Calculated properties

Compound & Symmetry & Functional & Remark & ω$_{max}$(Γ) [cm^-1] \\
\hline
RbSbTe$_2$ & R3m, rhombohedral & PBEsol & without LO-TO splitting & 154 \\
ordered Zr$_{0.5}$Ti$_{0.5}$I$_2$ & Cm, monoclinic & MACE-MPA-0+D3(BJ) (machine-learned potential) & without LO-TO splitting & 218 \\
Au$_8$CuGe$_2$ (gold copper germanide) & C2/m, monoclinic & PBEsol & without LO-TO splitting & 184 \\
Ba$_4$TeI$_4$ & C2/m, monoclinic & MACE-MPA-0 (machine-learned potential) & without LO-TO splitting & 112 \\
Rb$_2$PdO$_2$ (rubidium palladium oxide) & Cmc2$_1$, orthorhombic & SevenNet-0 (machine-learned potential) & without LO-TO splitting & 446 \\
TaVCrC$_2$ (tantalum vanadium chromium carbide) & R3m, rhombohedral & PET-OMat-S (machine-learned potential) & without LO-TO splitting & 678 \\
CaLaCo$_4$Ge$_4$ (calcium lanthanum cobalt germanide) & P4/mmm, tetragonal & PET-OMat-S (machine-learned potential) & without LO-TO splitting & 283 \\
Lu2MoO6 & I-42m & PBEsol & without LO-TO splitting & 947 \\
Mg$_2$Sc$_2$Pd intermetallic & I4/mmm, tetragonal & PBEsol & without LO-TO splitting & 262 \\
ZrNiSi (zirconium nickel silicide) & P4/nmm, tetragonal & PBEsol & without LO-TO splitting & 383 \\
CsRbOsO4 & I-4 & PBEsol & without LO-TO splitting & 882 \\
YWN$_2$ (yttrium tungsten nitride) & Pnma, orthorhombic & PBEsol & without LO-TO splitting & 679 \\
ScSiTe3 & P-31m & rev-vdW-DF2 & without LO-TO splitting & 497 \\
Sc$_3$SeS$_2$ & Immm, orthorhombic & PBEsol & without LO-TO splitting & 337 \\
LaCr$_2$P$_2$ (lanthanum chromium phosphide) & I4/mmm, tetragonal & PET-OMat-S (machine-learned potential) & without LO-TO splitting & 375 \\
RbTlAu$_2$I$_4$ (rubidium thallium gold iodide) & I222, orthorhombic & PBEsol & without LO-TO splitting & 190 \\